formula	symmetry	theory	result
BiZn₂VO₆	No. 2	r2SCAN	highest principal lattice thermal conductivity (LTC) at 300 K from an r2SCAN phonon BTE calculation 2.08 W m⁻¹ K⁻¹
chalcopyrite magnesium silicon arsenide	No. 122	r2SCAN	highest principal lattice thermal conductivity (LTC) at 300 K from an r2SCAN phonon BTE calculation 21.35 W m⁻¹ K⁻¹; lattice thermal conductivity enhancement on isotopic purification at 300 K (r2SCAN) 1.1 %